Computed values

Calculations on an In atom (bonded to 5 O and 1 H; to 6 O without the defect; 1.95 Å from the defect) at an O vacancy holding one H (charge -1; as H on metal; the missing O was bonded to 4 In; nearest metals In at 1.9 Å, In at 2.1 Å, In at 2.4 Å, In at 2.9 Å and Ga at 3.5 Å) in amorphous In-Ga-Zn oxide (In:Ga:Zn = 3:2:1) with r2SCAN (remark: not checked against measurements; a learned potential made the glass; it may ionize in a larger cell; metals trap two of the electrons, and in HSE06 such forms are almost never as stable as charge +1; without the cell's charged background, about 0.2 eV higher per unit of positive charge; with the core hole its sign may differ) yield an In 1s binding energy shift without final-state effects, relative to the In average in the defect-free film of 0.22 eV and an initial-state ΔBE(In 1s) vs. the same atom without the defect of 0.20 eV.
With r2SCAN, we obtain for an In atom (bonded to 6 O; 3.10 Å from the defect) at an O vacancy (charge +2; the missing O was bonded to 2 Ga and 1 Zn; nearest metals Zn at 2.1 Å, Ga at 2.4 Å, Zn at 2.9 Å, Ga at 2.9 Å and In at 3.1 Å) in InGaZnO4 with an amorphous structure (remark: not checked against measurements; a learned potential made the glass; without the cell's charged background, about 0.2 eV higher per unit of positive charge; with the core hole its sign may differ) an In 1s binding energy shift without final-state effects, relative to the In average in the defect-free film of -0.06 eV and an initial-state ΔBE(In 1s) vs. the same atom without the defect of 0.02 eV.
With r2SCAN, we obtain for an In atom (bonded to 5 O; 3.76 Å from the defect) at an O vacancy holding one H (charge +1; as H on metal; the missing O was bonded to 2 In and 1 Ga; nearest metals Ga at 2.0 Å, In at 2.1 Å, In at 2.2 Å, In at 3.4 Å and In at 3.6 Å) in amorphous indium gallium oxide with an atomic In:Ga ratio of 2:1 (remark: not checked against measurements; a learned potential made the glass; includes a lasting rearrangement of the glass; without the cell's charged background, about 0.2 eV higher per unit of positive charge; with the core hole its sign may differ) an In 1s binding energy shift without final-state effects, relative to the In average in the defect-free film of -0.35 eV and an initial-state ΔBE(In 1s) vs. the same atom without the defect of 0.03 eV.
With r2SCAN, we obtain for an In atom (bonded to 6 O; 3.12 Å from the defect) at an O vacancy (charge +2; the missing O was bonded to 3 In; nearest metals In at 2.2 Å, In at 2.3 Å, In at 2.4 Å, In at 3.1 Å and In at 3.2 Å) in In2O3 with an amorphous structure (remark: not checked against measurements; a learned potential made the glass; without the cell's charged background, about 0.2 eV higher per unit of positive charge; with the core hole its sign may differ) an In 1s binding energy shift without final-state effects, relative to the In average in the defect-free film of 0.01 eV and an initial-state ΔBE(In 1s) vs. the same atom without the defect of -0.07 eV.
Calculations on an In atom (bonded to 4 O; 3.51 Å from the defect) at an O vacancy (charge 0; the missing O was bonded to 1 In, 1 Ga and 2 Zn; nearest metals Ga at 1.6 Å, Zn at 1.7 Å, In at 2.1 Å, Zn at 2.6 Å and Ga at 3.3 Å) in amorphous indium gallium zinc oxide with an atomic ratio of In:Ga:Zn = 1:1:4 with r2SCAN (remark: not checked against measurements; a learned potential made the glass; with the core hole its sign may differ) yield an In 1s binding energy shift without final-state effects, relative to the In average in the defect-free film of 0.59 eV and an initial-state ΔBE(In 1s) vs. the same atom without the defect of 0.06 eV.
With r2SCAN, we obtain for an In atom (bonded to 4 O; 2.57 Å from the defect) at interstitial H (charge +1; as a hydroxyl; nearest metals In at 2.6 Å, In at 2.6 Å, In at 2.6 Å, In at 2.7 Å and Zn at 2.8 Å) in amorphous indium zinc oxide with an atomic In:Zn ratio of 2:1 (remark: not checked against measurements; a learned potential made the glass; includes a lasting rearrangement of the glass; without the cell's charged background, about 0.2 eV higher per unit of positive charge; with the core hole its sign may differ) an In 1s binding energy shift without final-state effects, relative to the In average in the defect-free film of 0.61 eV and an initial-state ΔBE(In 1s) vs. the same atom without the defect of 0.04 eV.
Calculations on an In atom (bonded to 5 O; 2.80 Å from the defect) at interstitial H (charge -1; as H on metal; nearest metals In at 1.7 Å, Ga at 2.7 Å, In at 2.8 Å, Ga at 2.8 Å and Ga at 3.4 Å) in amorphous indium gallium oxide with an atomic In:Ga ratio of 1:1 with r2SCAN (remark: not checked against measurements; a learned potential made the glass; usually not the lowest form at this charge; without the cell's charged background, about 0.2 eV higher per unit of positive charge; with the core hole its sign may differ) yield an In 1s binding energy shift without final-state effects, relative to the In average in the defect-free film of 0.11 eV and an initial-state ΔBE(In 1s) vs. the same atom without the defect of 0.23 eV.
With r2SCAN, we obtain for an In atom (bonded to 5 O and 1 H; to 5 O without the defect; 2.22 Å from the defect) at interstitial H (charge -1; as H on metal; nearest metals Zn at 1.6 Å, Zn at 1.9 Å, In at 2.2 Å, Zn at 3.0 Å and Zn at 3.1 Å) in amorphous indium zinc oxide with an atomic In:Zn ratio of 1:3 (remark: not checked against measurements; a learned potential made the glass; usually not the lowest form at this charge; without the cell's charged background, about 0.2 eV higher per unit of positive charge; with the core hole its sign may differ) an In 1s binding energy shift without final-state effects, relative to the In average in the defect-free film of -0.20 eV and an initial-state ΔBE(In 1s) vs. the same atom without the defect of -0.35 eV.
Calculations on an In atom (bonded to 6 O; 3.75 Å from the defect) at an O vacancy holding one H (charge +1; as H on metal; the missing O was bonded to 2 Ga and 1 Zn; nearest metals Ga at 1.8 Å, Zn at 1.9 Å, Ga at 2.8 Å, Ga at 3.2 Å and In at 3.5 Å) in amorphous indium gallium zinc oxide with an atomic ratio of In:Ga:Zn = 10:1:1 with r2SCAN (remark: not checked against measurements; a learned potential made the glass; without the cell's charged background, about 0.2 eV higher per unit of positive charge; with the core hole its sign may differ) yield an In 1s binding energy shift without final-state effects, relative to the In average in the defect-free film of -0.82 eV and an initial-state ΔBE(In 1s) vs. the same atom without the defect of 0.05 eV.
With r2SCAN, we obtain for an In atom (bonded to 6 O; 3.52 Å from the defect) at interstitial H (charge -1; as H on metal; nearest metals In at 1.8 Å, Zn at 1.9 Å, Ga at 2.3 Å, In at 2.6 Å and In at 3.5 Å) in amorphous In-Ga-Zn oxide (In:Ga:Zn = 2:3:1) (remark: not checked against measurements; a learned potential made the glass; usually not the lowest form at this charge; includes a lasting rearrangement of the glass; without the cell's charged background, about 0.2 eV higher per unit of positive charge; with the core hole its sign may differ) an In 1s binding energy shift without final-state effects, relative to the In average in the defect-free film of -0.28 eV and an initial-state ΔBE(In 1s) vs. the same atom without the defect of -0.07 eV.
Calculations on an In atom (bonded to 5 O; 2.95 Å from the defect) at an O vacancy holding one H (charge -1; as H on metal; the missing O was bonded to 1 In, 1 Ga and 2 Zn; nearest metals Ga at 1.7 Å, Zn at 1.9 Å, Zn at 1.9 Å, In at 2.6 Å and Ga at 3.2 Å) in amorphous indium gallium zinc oxide with an atomic ratio of In:Ga:Zn = 4:2:3 with r2SCAN (remark: not checked against measurements; a learned potential made the glass; metals trap two of the electrons, and in HSE06 such forms are almost never as stable as charge +1; without the cell's charged background, about 0.2 eV higher per unit of positive charge; with the core hole its sign may differ) yield an In 1s binding energy shift without final-state effects, relative to the In average in the defect-free film of 0.15 eV and an initial-state ΔBE(In 1s) vs. the same atom without the defect of 0.02 eV.
With r2SCAN, we obtain for an In atom (neighbours O at 2.08, 2.13, 2.14 and 2.16 Å; H at 1.85 Å; nearest metal In at 3.26 Å; 1.85 Å from the defect) at an O vacancy holding one H (charge +1; as H on metal; the missing O was bonded to 4 In; nearest metals In at 1.9 Å, In at 2.3 Å, In at 2.6 Å, In at 2.8 Å and In at 3.3 Å) in amorphous indium gallium oxide with an atomic In:Ga ratio of 3:1 (remark: not checked against measurements; a learned potential made the glass; without the cell's charged background, about 0.2 eV higher per unit of positive charge; with the core hole its sign may differ) an In 1s binding energy shift without final-state effects, relative to the In average in the defect-free film of 0.53 eV and an initial-state ΔBE(In 1s) vs. the same atom without the defect of 0.47 eV.
With r2SCAN, we obtain for an In atom (bonded to 5 O; 3.56 Å from the defect) at interstitial H (charge -1; as H on metal; nearest metals Zn at 1.6 Å, Ga at 1.9 Å, Ga at 3.0 Å, Ga at 3.1 Å and Ga at 3.2 Å) in amorphous indium gallium zinc oxide with an atomic ratio of In:Ga:Zn = 1:2:1 (remark: not checked against measurements; a learned potential made the glass; usually not the lowest form at this charge; without the cell's charged background, about 0.2 eV higher per unit of positive charge; with the core hole its sign may differ) an In 1s binding energy shift without final-state effects, relative to the In average in the defect-free film of 0.06 eV and an initial-state ΔBE(In 1s) vs. the same atom without the defect of -0.16 eV.
Calculations on an In atom (with a share of the trapped electrons; neighbours O at 2.09, 2.13, 2.15, 2.59 and 2.64 Å; nearest metal Ga at 2.57 Å; 3.07 Å from the defect) at an O vacancy holding one H (charge -1; as H on metal; the missing O was bonded to 1 In and 3 Ga; nearest metals Ga at 1.4 Å, Ga at 2.0 Å, Ga at 2.3 Å, In at 3.1 Å and Ga at 3.3 Å) in amorphous In-Ga oxide (In:Ga = 1:2) with r2SCAN (remark: not checked against measurements; a learned potential made the glass; metals trap two of the electrons, and in HSE06 such forms are almost never as stable as charge +1; without the cell's charged background, about 0.2 eV higher per unit of positive charge; with the core hole its sign may differ) yield an In 1s binding energy shift without final-state effects, relative to the In average in the defect-free film of 0.09 eV and an initial-state ΔBE(In 1s) vs. the same atom without the defect of -0.05 eV.
Calculations on an In atom (with a share of the trapped electrons; neighbours O at 2.14, 2.16, 2.24 and 2.30 Å; nearest metal In at 2.91 Å; 1.85 Å from the defect) at an O vacancy with one H 3.4 Å away (charge -1; as H on metal; the missing O was bonded to 2 In, 1 Ga and 1 Zn; the metals nearest to the vacant site are In at 1.9 Å, In at 1.9 Å, In at 2.5 Å, Zn at 2.5 Å and Ga at 3.3 Å) in amorphous In-Ga-Zn oxide (In:Ga:Zn = 3:1:1) with r2SCAN (remark: not checked against measurements; a learned potential made the glass; metals trap two of the electrons, and in HSE06 such forms are almost never as stable as charge +1; without the cell's charged background, about 0.2 eV higher per unit of positive charge; with the core hole its sign may differ) yield an In 1s binding energy shift without final-state effects, relative to the In average in the defect-free film of 0.30 eV and an initial-state ΔBE(In 1s) vs. the same atom without the defect of 0.25 eV.
With r2SCAN, we obtain for an In atom (bonded to 6 O; 3.56 Å from the defect) at an O vacancy holding one H (charge -1; as H on metal; the missing O was bonded to 4 Zn; nearest metals Zn at 1.7 Å, Zn at 1.7 Å, Zn at 1.9 Å, Zn at 2.3 Å and Zn at 3.2 Å) in amorphous In-Zn oxide (In:Zn = 1:2) (remark: not checked against measurements; a learned potential made the glass; it may ionize in a larger cell; metals trap two of the electrons, and in HSE06 such forms are almost never as stable as charge +1; without the cell's charged background, about 0.2 eV higher per unit of positive charge; with the core hole its sign may differ) an In 1s binding energy shift without final-state effects, relative to the In average in the defect-free film of -0.03 eV and an initial-state ΔBE(In 1s) vs. the same atom without the defect of -0.07 eV.
Calculations on an In atom (bonded to 5 O; 2.84 Å from the defect) at interstitial H (charge -1; as H on metal; nearest metals Zn at 1.7 Å, In at 1.8 Å, In at 2.8 Å, In at 2.8 Å and Ga at 3.4 Å) in amorphous indium gallium zinc oxide with an atomic ratio of In:Ga:Zn = 3:1:2 with r2SCAN (remark: not checked against measurements; a learned potential made the glass; usually not the lowest form at this charge; without the cell's charged background, about 0.2 eV higher per unit of positive charge; with the core hole its sign may differ) yield an In 1s binding energy shift without final-state effects, relative to the In average in the defect-free film of -0.31 eV and an initial-state ΔBE(In 1s) vs. the same atom without the defect of -0.03 eV.
With r2SCAN, we obtain for an In atom (neighbours O at 2.02, 2.05, 2.11, 2.22 and 2.23 Å; nearest metal In at 3.26 Å; 2.85 Å from the defect) at interstitial H (charge +1; as a hydroxyl; nearest metals In at 2.6 Å, In at 2.8 Å, In at 2.9 Å, In at 2.9 Å and In at 3.1 Å) in amorphous indium zinc oxide with an atomic In:Zn ratio of 5:1 (remark: not checked against measurements; a learned potential made the glass; without the cell's charged background, about 0.2 eV higher per unit of positive charge; with the core hole its sign may differ) an In 1s binding energy shift without final-state effects, relative to the In average in the defect-free film of 0.22 eV and an initial-state ΔBE(In 1s) vs. the same atom without the defect of 0.29 eV.